First-principles data

With SevenNet-l3i5 (machine-learned potential), we obtain for rhombohedral Hg₂Zn₃Se₄Te [R3m] a Hill shear modulus of 16.74 GPa, an E_VRH of 44.99 GPa, an elastic stiffness constant C11 of 72.91 GPa, an elastic stiffness constant C12 of 35.90 GPa, an elastic stiffness constant C13 of 32.23 GPa and an elastic stiffness constant C33 of 86.85 GPa.

Calculations on tetragonal LaAu₄Al₃ [P4/mmm] (at the lattice parameters of LaAu₄Ga₃) with HISS (remark: doubtful: the k-mesh, or the interpolation on it, may be too coarse) yield a Hill shear modulus of 33.05 GPa, an E_VRH of 89.44 GPa and an elastic stiffness constant C44 of 26.94 GPa.

With PET-OMat-S (machine-learned potential), we obtain for Hf5ZrRh4 [P4/mmm] a Hill shear modulus of 39.10 GPa, an E_VRH of 107.9 GPa, an elastic stiffness constant C11 of 185.6 GPa, an elastic stiffness constant C12 of 159.7 GPa, an elastic stiffness constant C13 of 113.1 GPa and an elastic stiffness constant C33 of 202.7 GPa.

Calculations on rhombohedral HgBe₄Se₂Te₃ [R3m] with MACE-MPA-0+D3(BJ) (machine-learned potential) yield a Hill shear modulus of 21.81 GPa, an E_VRH of 58.55 GPa, an elastic stiffness constant C11 of 89.56 GPa, an elastic stiffness constant C12 of 37.36 GPa, an elastic stiffness constant C13 of 47.51 GPa and an elastic stiffness constant C33 of 125.2 GPa.

Calculations on GdTiO3 [P63/mmc] with MACE-MPA-0 (machine-learned potential) yield a Hill shear modulus of 50.76 GPa, an E_VRH of 137.8 GPa, an elastic stiffness constant C11 of 212.1 GPa, an elastic stiffness constant C12 of 136.3 GPa, an elastic stiffness constant C13 of 127.1 GPa and an elastic stiffness constant C33 of 240.9 GPa.

With PET-OMat-S (machine-learned potential), we obtain for rhombohedral Sc₈Sn₄TeSe₃ [R3̄m] a Hill shear modulus of 25.42 GPa, an E_VRH of 67.15 GPa, an elastic stiffness constant C11 of 85.93 GPa, an elastic stiffness constant C12 of 46.82 GPa, an elastic stiffness constant C13 of 49.90 GPa and an elastic stiffness constant C33 of 99.02 GPa.

Calculations on tetragonal HfPdAu [I4mm] (at the lattice parameters of HfPdCu) with PET-OMat-S (machine-learned potential) yield a Hill shear modulus of 71.61 GPa, an E_VRH of 196.2 GPa, an elastic stiffness constant C11 of 282.1 GPa, an elastic stiffness constant C12 of 255.0 GPa, an elastic stiffness constant C13 of 187.3 GPa and an elastic stiffness constant C33 of 456.2 GPa.

With PET-OMat-S (machine-learned potential), we obtain for orthorhombic NbCo [Pnma] a Hill shear modulus of 35.66 GPa, an E_VRH of 100.8 GPa, a ν_VRH of 0.413, a longitudinal acoustic velocity (polycrystalline average) of 5.221 km s⁻¹, a transverse elastic wave velocity in the polycrystal of 2.010 km s⁻¹ and a θ_D from elastic constants of 279.7 K.

With PET-OMat-S+D3(BJ) (machine-learned potential), we obtain for hexagonal lutetium(III) fluoride (LuF₃) [P6₃/m] a Hill shear modulus of 44.01 GPa, an E_VRH of 112.6 GPa, an elastic stiffness constant C11 of 119.1 GPa, an elastic stiffness constant C12 of 62.15 GPa, an elastic stiffness constant C13 of 55.11 GPa and an elastic stiffness constant C33 of 195.1 GPa.

Calculations on orthorhombic Ta₂W₃Pb [Cmmm] with PET-OMAD-S (machine-learned potential) yield a Hill shear modulus of 58.54 GPa, an E_VRH of 160.9 GPa, a ν_VRH of 0.375, a longitudinal acoustic velocity (polycrystalline average) of 4.039 km s⁻¹, a transverse elastic wave velocity in the polycrystal of 1.808 km s⁻¹ and a θ_D from elastic constants of 234.7 K.

With PBEsol+D3, we obtain for trigonal TePCl [P3m1] (at the lattice parameters of TeAsCl) a Hill shear modulus of 20.91 GPa, an E_VRH of 50.32 GPa, an elastic stiffness constant C11 of 84.06 GPa, an elastic stiffness constant C12 of 16.04 GPa and an elastic stiffness constant C13 of 15.01 GPa.

Calculations on monoclinic Se₂Cl [C2/m] with rev-vdW-DF2 yield a Hill shear modulus of 11.80 GPa, an E_VRH of 30.21 GPa and a ν_VRH of 0.281.